1. Bi3SbTe6 in Cm, neutral Te vacancy (site 2 of 6), 30-atom cell, from the pure elements: PBE+D3(BJ) formation energy 1.95 eV